Simulation summary

[MACE-MPA-0 (machine-learned potential)] In2Al5As6P [No. 160]: Hill-averaged shear modulus G_H = 29.78 GPa, VRH Young's modulus = 78.66 GPa, C11 = 123.9 GPa, C12 = 53.30 GPa, C13 = 42.46 GPa, C33 = 132.7 GPa
[OFR2] Cs2ReF6 [No. 164], +0.75% biaxial strain in the (0001) plane: largest atomic spin magnetic moment = 2.507 μB
[DFT-r2SCAN] cubic KOsO3: E_f = -1.40 eV/atom
[DFT-PBEsol] Mn6GaSn [No. 123] (remark: not the ground state; doubtful: the cells may be in different spin or electronic states, so their differences needn't come from the stated change): D_calc = 8.453 g/cm^3, avg. NN distance r_NN = 2.553 Å, unit-cell parameter a = 3.798 Å, c-axis lattice parameter = 7.056 Å, mean distance d_avg of the 8 nearest atoms from the Sn site = 2.674 Å
[DFT-PBEsol] In3ScO6 [No. 148], on the lattice of Y3ScO6: C13 = 77.32 GPa, C33 = 148.7 GPa, C44 = 61.17 GPa, Poisson's ratio (Hill) = 0.295, aggregate compressional wave velocity V_P = 5.563 km/s, transverse sound velocity v_t of the polycrystalline aggregate = 2.997 km/s
[DFT (LDA)] Lu2C [No. 164], on the lattice of Sc2C: density of states N(E) averaged over approximately E_F ± 0.2 eV = 0.785 states/eV per atom, average electron speed at the Fermi level = 2.435 10⁵ m/s
[DFT-r2SCAN] YAuSnS3 [No. 63], -0.75% biaxial strain in the (001) plane: harmonic mean of the directional hole effective masses = 0.342 m_0, strain energy E_s = 0.815 meV atom⁻¹, direction-averaged in-plane stress σ_ip (positive for tension) = -0.669 GPa
[DFT-PBEsol] MnCo3Pd [Imm2] (remark: doubtful): atomic volume = 11.2 Å³/atom
[r2SCAN+rVV10] GeSnO2I2 [No. 99]: calculated band gap = 0.00 eV
[PET-OMAD-S (machine-learned potential)] ZrTi5AlAs2 [No. 38]: E_f = -0.61 eV/atom
[GW (G₀W₀@r2SCAN)] SnGe5SeTe5 [No. 6]: calculated band gap = 0.60 eV
[DFT-r2SCAN] Au2HgGeS4 [No. 31] (remark: doubtful): harmonic mean of the directional hole effective masses = 0.803 m_0
[PET-MAD-S 1.6 (machine-learned potential)] NbGaF3 [No. 221]: atomic volume = 15.4 Å³/atom
[PET-MAD-S 1.6 (machine-learned potential)] Pt3Al [No. 221], +1% biaxial strain in the (111) plane: strain energy E_s = 3.506 meV atom⁻¹, direction-averaged in-plane stress σ_ip (positive for tension) = 3.675 GPa
[SevenNet-l3i5 (machine-learned potential)] NaAlSiSe4 [No. 82]: C44 = 11.55 GPa, Poisson's ratio (Hill) = 0.325, aggregate compressional wave velocity V_P = 3.254 km/s, transverse sound velocity v_t of the polycrystalline aggregate = 1.659 km/s, θ_D from elastic constants = 181.5 K
[r2SCAN+SOC] anatase-type ZrO2 [No. 141]: electron band mass = 0.64 m_0